First-principles data

## 4H-SiC(000-1), with one H on each top C atom, after adsorbing 1.0 HCl per nm², reaction HCl(g) → HCl(surface, split or whole), 0.98 nm² cell
r²SCAN+rVV10 results
remark: this method missed its lab check on metals; a rebuilt layer, which a real surface needn't reach; on the hexagonally stacked one of this polytype's two terraces
mean reaction energy (from zero up to this coverage): -0.54 eV

## rearranged form of bare monoclinic ZrO2(001), after replacing 2.8 O per nm² by S, reaction O(surface) + H2S(g) → S(surface) + H2O(g), periodic surface cell, 1.07 nm² in area
rev-vdW-DF2//r²SCAN+rVV10 results
remark: not checked against measurements
mean reaction energy (from zero up to this coverage): -0.20 eV
mean reaction energy (from 0.9 per nm² up to this coverage): -0.16 eV

## originally bare rutile-type TiO2(110) slab with 5.2 O nm⁻² removed and 2 Br added in place of each, reaction O(surface) + 2 HBr(g) → 2 Br(surface) + H2O(g), periodic surface cell, 1.15 nm² in area
RPBE//r²SCAN+rVV10 results
remark: not checked against measurements; a rebuilt layer, which a real surface needn't reach; sensitive to the slab's thickness
mean reaction energy (from zero up to this coverage): 0.14 eV
mean reaction energy (from 3.5 per nm² up to this coverage): 0.15 eV

## initially bare Ir(100), after adsorbing 3.4 F per nm², reaction 1/2 F2(g) → F(surface), 1.18 nm² cell
r²SCAN+rVV10 results
remark: this method missed its lab check
mean reaction energy (from zero up to this coverage): -3.07 eV
mean reaction energy (from 0.9 per nm² up to this coverage): -3.10 eV